compound & case & functional & remark & molar entropy of sublimation at T = 298 K and p = 1 bar [J/(mol K)] \\
\hline
sublimation V2(OiPr)8(s) → V2(OiPr)8(g) & molecular crystal, SG P-1, 1 f.u./primitive cell & rev-vdW-DF2 & this method missed its lab check on differences between like compounds; probably too high, as the crystal has no thermal expansion or disorder & 268 \\
sublimation 2 Ho(O2CtBu)3(s) → Ho2C30H54O12(g) & chain structure, space group P63/m, an ordered model of a disordered crystal & rev-vdW-DF2 & this method missed its lab check on differences between like compounds; probably too high, as the crystal has no thermal expansion or disorder; the volume may be wrong, to judge by measurements; a very soft mode may overstate the entropy and pressure & 347 \\
the sublimation Hf2(C8H14NO2)2(OiPr)6(s) → Hf2(C8H14NO2)2(OiPr)6(g) (C8H14NO2 has SMILES COCCN=C(C)C=C(C)[O-]) & molecular crystal, space group P-1, 1 formula unit per primitive cell, hypothetical packing copied from the Zr analogue & rev-vdW-DF2 & this method missed its lab check on differences between like compounds; probably too high, as the crystal has no thermal expansion or disorder & 330 \\